Simulation summary

Compound  Space group  System  Method  Remark  Result
β-Si3N4  -  C incorporated on the N sublattice (C_N), charge +1, on the N site with 3 Si at 1.73 Å, atom: N with 1 C at 1.73 Å and 3 Si at 1.89 Å, 1.7 Å from the defect  PBEsol ΔSCF on r2SCAN geometries  such values missed their lab check  nitrogen 1s core-electron binding energy minus its value at the same site in the defect-free lattice 2.54 eV; N 1s core-level binding energy shift relative to the average over N sites in the perfect crystal 2.25 eV
bare Ru(0001)  -  N atom (bonded to 3 C, and to Ru of the surface) of intact adsorbed NEt3, coverage 0.99 per nm²  RPBE ΔSCF on r2SCAN+rVV10 geometries  not checked against measurements  core-level N 1s binding-energy shift (relative to N bonded to 3 C in gaseous NEt3, after adding the adsorbate-free surface's work function) 0.61 eV
dried amorphous SiO2, with strained, exposed Si and 1.4 free OH per nm²  -  N atom (bonded to H and 2 Si, and to Si of the surface) of intact adsorbed SiMe3(NHSiMe3), coverage 0.69 per nm²  PBEsol ΔSCF on r2SCAN+rVV10 geometries  not checked against measurements; one small patch, and a learned potential made the glass; the surface is metastable, as it has a lower form  core-level N 1s binding-energy shift (relative to N bonded to H and 2 Si in gaseous SiMe3(NHSiMe3)) 2.13 eV
SiO2 on Si3N4  -  N atom (bonded to 4 Si at 1.82 to 1.89 Å; 4.4 Å from the defect's centre; 1.7 Å into the amorphous Si3N4 from the interface) at an O vacancy (charge +2; 1.4 Å into the amorphous SiO2 from the interface) in a stack  HSE06 ΔSCF  atoms' shifts narrowly missed their lab check; one small model of the interface  N 1s chemical shift from the average binding energy in the bulk-like region of the amorphous Si3N4 in the absence of the defect 2.52 eV
diamond cubic Si  Fd-3m  N–As defect pair (N_Si–As_Si), charge 0, atom: N with 3 Si at 1.83 Å, part of the defect  PBEsol ΔSCF on r2SCAN geometries  such values missed their lab check; one k-point can split like atoms by about 0.3 eV  N 1s XPS chemical shift vs. N on the Si site (q = -1) 0.40 eV
hexagonal GaN  -  H–H defect pair (H_i–H_i), charge 0, atom: N with 4 Ga at 1.94 to 1.98 Å, 2.2 Å from the defect  r2SCAN ΔSCF  such values missed their lab check  N 1s core-level shift relative to the perfect crystal -0.10 eV; initial-state contribution to the N 1s core-level shift relative to the perfect crystal -0.07 eV; final-state term of the N 1s CLS (referenced to the defect-free bulk) -0.03 eV
a-HfO2 (6.7 OH/nm²)  -  N atom (bonded to 2 C, and to Hf of the surface) of intact adsorbed imidazole, θ = 0.84 nm⁻²  PBEsol ΔSCF on r2SCAN+rVV10 geometries  not checked against measurements; one small patch, and a learned potential made the glass  core-level N 1s binding-energy shift (relative to N bonded to 2 C in gaseous imidazole) -0.40 eV
pristine surface of amorphous InGaZnO4  -  N atom (bonded to 2 C and Zr, and to Ga of the surface) of intact adsorbed ZrCp(NMe2)3, θ = 0.86 nm⁻²  r2SCAN ΔSCF on r2SCAN+rVV10 geometries  not checked against measurements; one small patch, and a learned potential made the glass; at best metastable, as a reacted form is lower  ΔBE(N 1s) relative to N bound to 2 C and Zr in CpZr(NMe2)3 vapor 1.11 eV; initial-state part of the N 1s shift (relative to N bonded to 2 C and Zr in gaseous ZrCp(NMe2)3) 2.16 eV; final-state (screening) part of the N 1s shift (relative to N bonded to 2 C and Zr in gaseous ZrCp(NMe2)3) -1.05 eV
bare RuAl(110)  -  N atom (bonded to 2 C and Si, and to Ru of the surface; one of 2 alike) of intact adsorbed SiMe2(NMe2)2, coverage 1.00 per nm²  r2SCAN ΔSCF on r2SCAN+rVV10 geometries  not checked against measurements; the hole is probably overscreened in this small cell  work-function-corrected N 1s BE shift (adsorbate-free surface Φ added) relative to N bonded to 2 C and Si in gas-phase Me2Si(NMe2)2 0.73 eV; final-state (screening) part of the N 1s shift (relative to N bonded to 2 C and Si in gaseous SiMe2(NMe2)2, after adding the adsorbate-free surface's work function) -2.32 eV
amorphous Al2O3 with 7.2 F atoms/nm²  -  N atom (bonded to N and O) of intact adsorbed N2O, θ = 0.90 nm⁻²  HSE06 ΔSCF on r2SCAN+rVV10 geometries  not checked against measurements; one small patch, and a learned potential made the glass; the surface is metastable, as it has a lower form; less sure, as electrons probably drifted into a level that the hole pulls down  core-level N 1s binding-energy shift (relative to N bonded to N and O in gaseous N2O) 0.37 eV
cubic BN  F-43m  N-on-B antisite defect (N_B), charge 0, atom: N with 3 N at 1.44 Å, part of the defect  PBEsol ΔSCF on r2SCAN geometries  such values missed their lab check  N 1s core-level shift relative to the perfect crystal 2.46 eV